Computed values

1. diamond cubic silicon, substitutional Au neighboring substitutional B, charge +1, spin 1/2, about C3v symmetry, nucleus: Au with 1 B at 2.23 Å and 3 Si at 2.51 Å, part of the defect, 2.23 Å from the atom with the most spin: DD-PBE0 on HSE06 geometries (remark: transition-metal guests' couplings missed their lab check; sensitive to the k-mesh) isotropic hyperfine parameter a for ¹⁹⁷Au 83.6 MHz, gold-197 anisotropic hf parameter b (A∥ = a + 2b) 14.9 MHz